Calculated properties

## WMnFeAl (F-43m)
OFR2 results
energy of formation: -0.26 eV per atom

## BaRh2Sb2 (I4/mmm), with the lattice vectors of BaRh2As2
GGA-PBEsol results
theoretical band gap: 0.00 eV

## Co3Ni4Pd (P2/m)
r²SCAN results
density of states within about 0.2 eV of the Fermi level: 0.872 states/eV per atom
spin polarisation near the Fermi level: -69.43 %
largest spin moment on one atom: 2.030 μB

## Ba2HgMoO6 (I4/m)
r²SCAN results
energy of formation: -2.33 eV per atom